DFT results

Formula  Case  Method  Remark  Valence band edge E_v at the zone centre relative to the vacuum above the top surface [eV]  Layer 1 character of the valence-band maximum (bottom layer = 1) [%]  Layer 2 character of the valence-band maximum (bottom layer = 1) [%]  E_CBM at wave vector 0.59 × ΓK w.r.t. the vacuum above the top surface [eV]  CBM weight on layer 1 from the bottom [%]  CBM weight on layer 2 from the bottom [%]
bilayer of H-WSTe (Te-W-S from the bottom) on H-WSTe (S-W-Te from the bottom) in AbA BaB stacking  stacking listed bottom to top, anions in uppercase  HSE06 on r²SCAN+rVV10 geometries  not checked against measurements  -6.072  50  50  -4.578  50  50